Simulation summary

compound, case, method, remark, E(+1/0) − E_V in terms of the 4H-SiC valence band edge [eV]
"C dangling bond (backed by three Si, a C adatom over a second-layer C) with added Cl near the interface of SiO2 on the polar faces of 4H-SiC", "0.4 Å into the amorphous SiO2 from interface 1, the Si face, (0001), of 4H-SiC against SiO2", HISS, one site in one model; a metastable level in HSE06; a lower structure may be missing; a nearby site is lower; a lower state of another sort isn't counted; the same calculation in HSE06 missed its lab check, 0.34